{"compound": "unsaturated bond on a C atom bonded to three Si atoms, close to the interface of SiO2 on the polar faces of 4H-SiC, model 2", "system": "at a depth of 1.0 Å in 4H-SiC, measured from interface 2 between its C face (000-1) and SiO2", "method": "HSE06", "remark": "one site in one model; one charge is only metastable; this method failed its lab check", "+1/0 CTL referenced to the 4H-SiC VBM [eV]": -0.26, "(+1/0) level below EC of 4H-SiC [eV]": 3.40, "thermodynamic charge-state transition energy (+1/0) measured from the valence band top of amorphous SiO2 [eV]": 2.46, "depth of the (+1/0) defect level below the conduction band edge of amorphous SiO2 [eV]": 5.01}
{"compound": "gas-phase ion-pair formation e⁻ + SiMe(OEt) → Si(OEt)⁺ + CH3⁻ + e⁻", "method": "r2SCAN-D4//ωB97X-D3(BJ)", "remark": "not checked against measurements", "minimum energy thermochemically required for the reaction at 0 K [eV]": 9.28}
{"compound": "interstitial H near the interface of SiO2 on Si(110)", "system": "0.1 Å into the Si from interface 2, bonded to 2 Si at charge +1, bonded to 1 Si at charge -1", "method": "HSE06", "remark": "one site in one model; its depth differs with its charge", "net spin magnetic moment in charge state +1 [Bohr magnetons]": 0.00, "shortest bond distance from the H atom, to a neighbouring Si, charge state +1 [Å]": 1.583, "net atomic charge on the H atom from IAO population analysis, charge state +1 [e]": -0.16}
{"compound": "the aqueous cleavage of the Si-N bond of Si(NHSiH3)(OSiH3)(OH)-NHSiH3 (a cluster model of silicon oxynitride) by HF with H3O⁺", "system": "3 further explicit waters, etchant at 1 mol/L, its parts already together, associative path", "method": "ωB97M-V/SMD//B3LYP-D4", "remark": "this method missed its lab check", "Eel(reactant complex) − Eel(separated reactants) [kJ/mol]": -54.8, "electronic energy of the first transition state (Si–F bond formation with hydrogen transfer) with respect to the isolated reactants [kJ/mol]": -46.7, "electronic energy of INT1 (adduct) relative to the isolated reactants [kJ/mol]": -99.0, "electronic energy of the second intermediate (adduct) relative to the isolated reactants [kJ/mol]": -97.1, "electronic energy of TS2 (H transfer) relative to the separated reactants [kJ/mol]": -85.3, "IM3 adduct electronic energy (vs. free reactants) [kJ/mol]": -119.1}